At the r²SCAN level, Na2ZnSiO4 in Pc, No. 7 shows a magnetic moment of 0.0 μ_B/atom. According to r²SCAN, PbAcTe in I4/mmm, No. 139 has a magnetic moment of 0.0 μ_B/atom. According to GGA-PBEsol, NaTiO(PO4) in Cc, No. 9 has a magnetic moment of 0.0 μ_B/atom. At the r2SCAN+rVV10 level, LaPd2Al3 in P6/mmm shows a magnetic moment of 0.0 μ_B/atom.